First-principles data

According to HSE06 hybrid DFT, Ag2ScBO4 (space group I-4) (remark: doubtful) has a direction-averaged hole mass mh (harmonic mean) of 1.790 m0.
At the DFT (PBEsol) level, Li2RhO2F (space group P-3m1) (remark: doubtful) shows a direction-averaged hole mass mh (harmonic mean) of 5.833 m0.
At the DFT (PBEsol) level, CaMgSe2 (space group #123) shows a direction-averaged hole mass mh (harmonic mean) of 0.314 m0, a G_Hill of 37.27 GPa, a Young's modulus (Voigt–Reuss–Hill average) of 91.83 GPa, an energy difference ΔE with respect to the R-3m phase of 38.04 meV/atom and a Poisson's ratio (Hill) of 0.232.
At the DFT (PBEsol) level, Ba2CdH6 (space group #225) shows a direction-averaged hole mass mh (harmonic mean) of 0.303 m0, a G_Hill of 26.73 GPa, a Young's modulus (Voigt–Reuss–Hill average) of 65.27 GPa, a second-order elastic constant C11 of 73.44 GPa and a second-order elastic constant C12 of 21.74 GPa.
According to r2SCAN meta-GGA, CaMgN4Si2 (space group #82) (remark: doubtful) has a direction-averaged hole mass mh (harmonic mean) of 1.906 m0.
According to r2SCAN meta-GGA, BaLu2O4 (space group Fd-3m) has a direction-averaged hole mass mh (harmonic mean) of 1.441 m0.
At the r2SCAN meta-GGA level, CsCaIrH6 (space group F-43m) (remark: doubtful: two programs disagree under PBEsol) shows a direction-averaged hole mass mh (harmonic mean) of 7.129 m0.
According to rMGGAC, Al4PAs2Sb (space group I-42m) has a direction-averaged hole mass mh (harmonic mean) of 0.400 m0.
According to DFT-LDA, Sc2B2O4SeS (space group Cm) (remark: doubtful) has a direction-averaged hole mass mh (harmonic mean) of 0.749 m0.
At the r2SCAN meta-GGA level, CCa2Cl2N2 (space group #12) (remark: doubtful) shows a direction-averaged hole mass mh (harmonic mean) of 1.731 m0.
According to DFT (PBEsol), BrIK4O (space group #107) (remark: doubtful) has a direction-averaged hole mass mh (harmonic mean) of 1.509 m0.
At the HLE17 level, F6MgTi (space group #225) (remark: doubtful) shows a direction-averaged hole mass mh (harmonic mean) of 3.930 m0.